First-principles data

1. Ca₄MnF₁₀ (#166): r2SCAN+U rms displacement along one axis at 298 K (Ca) 0.079 Å, rms displacement along one axis at 298 K (Mn) 0.097 Å, rms displacement along one axis at 298 K (F) 0.102 Å
2. yttrium oxytungstate (#136): r2SCAN rms displacement along one axis at 298 K (Y) 0.081 Å, rms displacement along one axis at 298 K (W) 0.059 Å, rms displacement along one axis at 298 K (O) 0.089 Å
3. TiNi₂Cu (#59): r2SCAN rms displacement along one axis at 298 K (Ti) 0.070 Å, rms displacement along one axis at 298 K (Ni) 0.072 Å, rms displacement along one axis at 298 K (Cu) 0.072 Å
4. half-Heusler lithium zinc phosphide: r2SCAN rms displacement along one axis at 298 K (Li) 0.114 Å, rms displacement along one axis at 298 K (Zn) 0.090 Å, rms displacement along one axis at 298 K (P) 0.076 Å